Task: estimate the r²SCAN+rVV10 result for triclinic C6H10CuN2O6S (P-1).
Answer: average QTAIM charge of N -1.33 e, average QTAIM charge of H 0.22 e, average QTAIM charge of Cu 1.20 e, average QTAIM charge of C 1.08 e, average QTAIM charge of O -1.23 e and average QTAIM charge of S 0.18 e

Task: estimate the r2SCAN result for orthorhombic Mn2NiGe2 (Pmc2_1).
Answer: Vzz at the Ni nucleus -1.41 ×10²¹ V/m², asymmetry parameter of the electric field gradient at Ni 0.40, Ni NQCC (absolute value) 5.52 MHz and highest ν_NQR(Ni) 2.84 MHz

Q: What does r2SCAN give for cubic ScBe13 (Fm-3c)?
A: The reflectance at 450 nm is 47 %, the reflectance at 550 nm is 49 %, the reflectance at 633 nm is 49 % and the reflectance at 650 nm is 49 %.

Task: estimate the r2SCAN result for hexagonal ordered UGa1.5Al0.5 (P6_3/mmc).
Answer: Vzz at the Ga nucleus 7.40 ×10²¹ V/m², asymmetry parameter of the electric field gradient at Ga 0.04, Ga NQCC (absolute value) 30.6 MHz, highest ν_NQR(Ga) 15.3 MHz, Vzz at the Al nucleus 1.10 ×10²¹ V/m² and asymmetry parameter of the electric field gradient at Al 0.00

Task: estimate the r²SCAN+rVV10 shifted to the HSE06 gap result for C11H11ClN2O2S (P-1).
Answer: threshold energy for direct absorption of 1 per micrometer 3.95 eV, calculated absorption onset relative to the band gap 0.04 eV, threshold energy for direct absorption of 10 per micrometer 4.00 eV, direct optical absorption coefficient α at λ = 589 nm 0.00 per μm and theoretical maximum power conversion efficiency of a 0.5 μm thick solar cell from direct absorption 0.0 %

Task: estimate the r2SCAN result for tetragonal Mg2RhAl (P4mm).
Answer: unscreened intraband plasma energy 4.79 eV, smallest principal value of unscreened ħω_p 4.53 eV, lowest plasmon energy 13.33 eV, negative of the ratio of the real to the imaginary part of the permittivity at 633 nm 0.16, opaque-surface solar absorptance α_sol 36 % and visible light transmittance of a 10 nm film 22 %

Task: estimate the r2SCAN result for hexagonal Ti6MnAl2 (P-62m).
Answer: worst-axis resistivity scaling figure of merit ρ0 × λ 42.8 ×10⁻¹⁶ Ω m²

Task: estimate the r2SCAN result for InZr4N3 (P63/mmc).
Answer: colour parameter L* 84, CIELAB a* -5, color parameter b* 6 and C*ab 8